Computed values

[DFT (r2SCAN)] tetragonal Ba₂Au₄AlGe₃ (P4̄m2), neutral Ge on the Au site (site 3 of 3), 30-atom cell, from the pure elements: formation energy E_f = 0.5 eV
[hybrid DFT (HSE06)] trigonal Pb₄Sn₂SeTe₅ (P3m1), Ge substitutional on Pb (site 4 of 4), 1 in 12: theoretical largest eigenvalue gap in the neighborhood of the Fermi level = 0.892 eV, theoretical gap between the highest occupied and lowest unoccupied levels = 0.892 eV
[DFT (PBEsol)] (100) orthorhombic CaMg₅Cu₂ surface (Immm), 10.2 Å film (remark: doubtful): DOS near E_F (about ±0.2 eV) = 0.626 states/eV per atom
[HISS] tetragonal CaIn₆Ga (P4/mmm): DOS near E_F (about ±0.4 eV) = 0.369 states/eV per atom
[DFT-LDA] ZrCoSi (P4/nmm), (100) surface, 5.6 Å film (remark: doubtful: it includes the strain energy of another functional's geometry): specific surface energy = 2.7 J m⁻²
[DFT (r2SCAN)] (001) monoclinic PdNiSn surface (P2₁/m), 12.4 Å film: WF = 4.4 eV
[r²SCAN+rVV10] tetragonal AgZn₂AlS₄ (I4̄2m), Cd substitutional on Zn, 1 in 8: ΔE_sub = 0.4 eV
[MACE-MPA-0 (machine-learned potential)] tetragonal La₂Au₃Zn₄Ga (P4̄m2), neutral Au monovacancy (4-fold site), 30-atom cell, from the pure elements: formation energy E_f = 1.2 eV
[DFT (r2SCAN)] trigonal ZrSnS₂Te₂ (P3m1), Sb substitutional on Sn (next to 6 Te), 1 in 8: DOS near E_F (about ±0.4 eV) = 0.335 states/eV per atom
[HISS] (010) monoclinic ordered CdSe₀.₅Te₀.₅ surface (Cm), 4.5 Å film: theoretical energy gap = 3.3 eV
[DFT (r2SCAN)] tetragonal LiBaBi (P4/nmm): theoretical energy gap = 0.5 eV
[optB88-vdW] tetragonal La₂Nb₂O₅S₂ (I4/mmm), neutral S monovacancy, 33-atom cell: DOS near E_F (about ±0.4 eV) = 0.331 states/eV per atom
[DFT (PBEsol)] monoclinic ZnSnSi₂O₇ (C2/c), neutral Zn on the Sn site, 44-atom cell, from the pure elements: formation energy E_f = 4.7 eV
[hybrid DFT (HSE06)] (001) tetragonal Zr₂N surface (I4₁/amd), 11.9 Å film (remark: doubtful: it includes the strain energy of another functional's geometry): specific surface energy = 1.9 J m⁻²
[DFT-LDA] monoclinic MgMoF₆ (C2/m), nanosheet, 2 layers: largest on-site spin moment = 1.028 μ_B
[hybrid DFT (HSE06)] Ta2W9Mo (P-3m1), (10-10) surface, 7.8 Å film: DOS near E_F (about ±0.2 eV) = 0.505 states/eV per atom